DFT results

- Sb2Te3, isolated sheet: DFT-r2SCAN lattice constant a 4.296 Å, height between the outermost atoms 7.364 Å
- MoFe2Pt3 in P4/mmm: DFT-r2SCAN lattice constant a 2.724 Å, lattice constant c 11.57 Å, density 15.33 g/cm³, mean distance to the nearest neighbour 2.702 Å, shortest distance between two atoms 2.682 Å
- SrAgCuSi2 in I-4m2, substitutional Pb impurity at the Si site, sublattice concentration 1/10: DFT-r2SCAN lattice constant a 4.340 Å, lattice constant c 10.32 Å, mean distance from the doped site to its 5 nearest neighbours 2.792 Å, change in volume per atom 3.620 %
- HfGeO4 in C2/c, Na substituting for Hf, 1 in 4: DFT-r2SCAN lattice constant a 6.753 Å, lattice constant b 10.51 Å, lattice constant c 4.800 Å, mean distance from the doped site to its 8 nearest neighbours 2.442 Å, change in volume per atom 2.479 %
- Ge5Si9C2 in Pm: DFT-r2SCAN lattice constant a 6.432 Å, lattice constant b 3.719 Å, lattice constant c 12.31 Å
- CsFe2S3 in C2/m: DFT-PBEsol lattice constant a 11.33 Å, lattice constant b 9.425 Å, lattice constant c 5.167 Å
- MnPdTe4, (010) film, about 8 Å thick ({11-20} on the underlying hexagonal axes): DFT-PBEsol lattice constant a 6.871 Å, lattice constant b 12.74 Å, mean distance to the nearest neighbour 2.602 Å, height between the outermost atoms 6.061 Å
- PdPtCo2Ge2 in P4mm: DFT-r2SCAN lattice constant a 3.621 Å, lattice constant c 6.228 Å
- ZrNb3C3 in R3m, substitutional Hf impurity at the Zr site, sublattice concentration 1/4: DFT-r2SCAN lattice constant a 3.179 Å, lattice constant c 31.15 Å, mean distance from the doped site to its 3 nearest neighbours 2.242 Å, change in volume per atom -0.232 %
- Si8C7Ge in F-43m, substitutional P impurity at the C site (site 2 of 2), sublattice concentration 1/28: DFT-r2SCAN lattice constant a 9.076 Å, mean distance from the doped site to its 4 nearest neighbours 2.219 Å, change in volume per atom 1.605 %
- MgZnSi2O6 in C2/c, substitutional Cd impurity at the Zn site, sublattice concentration 1/4: DFT-r2SCAN lattice constant a 9.718 Å, lattice constant b 9.050 Å, lattice constant c 5.284 Å, mean distance from the doped site to its 4 nearest neighbours 2.252 Å, change in volume per atom 0.488 %
- Ta4FeP in P4/mcc, substitutional Nb impurity at the Ta site, sublattice concentration 1/16: DFT-r2SCAN lattice constant a 6.074 Å, lattice constant c 5.075 Å, mean distance from the doped site to its 15 nearest neighbours 2.992 Å, change in volume per atom 0.068 %